Compound & Space group & Method & Result \\
\hline
TiNbAlC & P-6m2 & r2SCAN & plasma energy ħω_p 3.20 eV; rms electron group velocity at E$_F$ 4.21 ×10⁵ m/s; product of electrical resistivity ρ and carrier mean free path λ 21.9 ×10⁻¹⁶ Ω m²; lowest free-carrier plasma energy 2.52 eV; ħω_p (max) 3.49 eV; ρ$_{0λ}$ along the best axis 20.4 ×10⁻¹⁶ Ω m² \\
Na$_2$IrBr$_6$ & P-31m & r2SCAN+rVV10 & ΔH$_f$ -0.92 eV atom⁻¹ \\
Ca2(PO4)Br & Pbcm & r2SCAN shifted to the HSE06 gap & refractive index in the long-wavelength limit 1.76; ε$_∞$ 3.11; RI at 589 nm 1.78; optical anisotropy Δn in the long-wavelength limit 0.019; double refraction for 589 nm light 0.019; Abbe no. 51 \\
Mn$_2$Co$_2$Ir$_2$AlSi & P-4m2 & r2SCAN & ε$_2$ at 3 eV excluding the intraband (Drude) term 20; ε$_2$ at 5 eV excluding the intraband (Drude) term 11 \\
C$_8$H$_{16}$CdCl$_4$N$_6$ & P-1 & r2SCAN+rVV10 & ΔH$_f$ -0.26 eV atom⁻¹ \\
EuAl$_4$ & I4/mmm & r2SCAN & ε$_2$ at 0.5 eV excluding the intraband (Drude) term 46; ε$_2$ at 0.75 eV excluding the intraband (Drude) term 32; ε$_2$ at 1 eV excluding the intraband (Drude) term 34; ε$_2$ at 1.25 eV excluding the intraband (Drude) term 25; ε$_2$ at 1.5 eV excluding the intraband (Drude) term 26; ε$_2$ at 2 eV excluding the intraband (Drude) term 29 \\
RaAl2Se4 & I422 & r2SCAN+rVV10 & mean Ra Bader volume 32.2 Å^3; mean Al Bader volume 6.0 Å^3; mean Se Bader volume 40.0 Å^3 \\
Zr$_2$NiGa$_8$ & P4/mmm & r2SCAN & C$_{11}$ 173 GPa; C$_{12}$ 58.4 GPa; C$_{13}$ 87.8 GPa; C$_{33}$ 164 GPa; C$_{44}$ 39.6 GPa; C$_{66}$ 50.3 GPa \\
Rh$_2$TaIn & I4/mmm & r2SCAN & real part of the dielectric function at 633 nm 17; imaginary part of the dielectric constant at a wavelength of 633 nm 20 \\
Er$_3$Ni$_6$Ga$_2$ & Im-3m & r2SCAN & plasma energy ħω_p 2.20 eV; rms electron group velocity at E$_F$ 2.21 ×10⁵ m/s; product of electrical resistivity ρ and carrier mean free path λ 25.8 ×10⁻¹⁶ Ω m² \\
NaCmI4 & P-1 & r2SCAN+rVV10 & electric field gradient V$_{zz}$ at Na -0.27 ×10²¹ V/m²; Na-site field-gradient asymmetry parameter 0.55; Na quadrupolar coupling magnitude 0.682 MHz; frequency of the uppermost Na NQR line 0.358 MHz \\
NbFe$_5$ & F-43m & r2SCAN & ΔH$_f$ -0.02 eV atom⁻¹ \\